* O_i near the a-HfO$_2$/a-In$_3$GaZn$_2$O$_8$ interface, 4.3 Å into the amorphous In3GaZn2O8 from interface 2, bonded to 2 In + 2 Zn at charge +2, bonded to 3 In + 1 Zn at charge -2: DFT-HSE06 (remark: one site in one model; the glass itself may hold the carrier; includes a wider rearrangement of the stack; the defect moves or rebonds away from this site; not converged with the cell's size; this method missed its lab check) Fermi level above the amorphous In$_3$GaZn$_2$O$_8$ VBM at which charge states +1 and -2 have equal formation energy 1.35 eV, trap depth below the conduction band of amorphous In$_3$GaZn$_2$O$_8$, +1/-2 transition 0.91 eV, Fermi level above the amorphous HfO$_2$ VBM at which charge states +1 and -2 have equal formation energy 1.49 eV, trap depth below the conduction band of amorphous HfO$_2$, +1/-2 transition 4.07 eV
* N_O point defect close to the interface of amorphous Al$_2$O$_3$ on amorphous In$_3$GaZn$_2$O$_8$, 6.9 Å into the amorphous In3GaZn2O8 from interface 1, at a site bonded to 1 Ga + 1 In + 2 Zn: HISS (remark: one site in one model; the glass itself may hold the carrier; includes a wider rearrangement of the stack; not converged with the cell's size; the same calculation in HSE06 missed its lab check) Fermi level above the amorphous In$_3$GaZn$_2$O$_8$ VBM at which charge states +3 and -1 have equal formation energy 2.27 eV